DFT results

| Compound | Space group | Theory | Theoretical band gap [eV] |
|---|---|---|---|
| sodium zinc fluoride (Na2ZnF4) | I4/mmm | PBEsol | 3.75 |